DFT results

Crystal; Method; Remark; Hole barrier from the lower sheet into the upper [eV]
1L-WSeS/1L-WSSe; r2SCAN+rVV10 with HSE06 band edges; this method failed a lab check: barrier for holes; 0.659
Mo0.25W0.75Se2 on PtTeS; r2SCAN+rVV10 with HSE06 band edges; "unreliable, as it has next to no gap; this method failed a lab check: barrier for holes"; -0.990
1L-BN/1L-MoSeTe; r2SCAN+rVV10 with HSE06 band edges; this method failed a lab check: barrier for holes; 1.79
GaSe on InSe; r2SCAN+rVV10 with HSE06 band edges; this method failed a lab check: barrier for holes; -0.131
1L-HfNI/1L-InSe; r2SCAN+rVV10 with HSE06 band edges; this method failed a lab check: barrier for holes; -1.20
HfNBr on PbI2; r2SCAN+rVV10 with HSE06 band edges; this method failed a lab check: barrier for holes; 0.201
1L-WSeS/1L-BiOBr; r2SCAN+rVV10 with HSE06 band edges; this method failed a lab check: barrier for holes; -2.02
MoS2 on PtS2; r2SCAN+rVV10 with HSE06 band edges; this method failed a lab check: barrier for holes; -0.645
1L-LaOI/1L-Mo0.5W0.5S2; r2SCAN+rVV10 with HSE06 band edges; this method failed a lab check: barrier for holes; 0.935
1L-Mo0.5W0.5S2/1L-WS2; r2SCAN+rVV10 with HSE06 band edges; this method failed a lab check: barrier for holes; 0.228
1L-BiOI/1L-MoS2; r2SCAN+rVV10 with HSE06 band edges; this method failed a lab check: barrier for holes; 0.552
1L-YOBr/1L-Bi2Te3; r2SCAN+rVV10 with HSE06 band edges; this method failed a lab check: barrier for holes; 2.43
1L-WSeS/1L-SnS2; r2SCAN+rVV10 with HSE06 band edges; this method failed a lab check: barrier for holes; -1.46
1L-CaFI/1L-SiH; r2SCAN+rVV10 with HSE06 band edges; this method failed a lab check: barrier for holes; 1.47
1L-TiNBr/1L-BiOI; r2SCAN+rVV10 with HSE06 band edges; this method failed a lab check: barrier for holes; 0.166
1L-WSe2/1L-Mo0.25W0.75Se2; r2SCAN+rVV10 with HSE06 band edges; this method failed a lab check: barrier for holes; -0.0898